Computed values

Al4AgNiSr2 (Pm); DFT-PBEsol; computed band gap: 0.00 eV
Ni4Zr3As2Sb2 (I-42m); DFT-r2SCAN; computed band gap: 0.58 eV
GaInSeTe (P3m1), 2D sheet, N = 2 layers; HISS; computed band gap: 1.20 eV
HfPdAs (P-62m), (10-10) surface, 23.0 Å film; DFT-HSE06; computed band gap: 0.00 eV
Pt6Ni5Al (C2/m), (100) surface, 19.4 Å film; HSE12; computed band gap: 0.00 eV
Al4InP5(100) (I-4), d_slab = 8.8 Å; DFT-HSE06; computed band gap: 1.10 eV
SnYSi (Fdd2); DFT-HSE06; computed band gap: 0.00 eV
MnZn2N3 (Cmc21), (110) surface, 9.4 Å film; WC (remark: not the ground state); computed band gap: 0.00 eV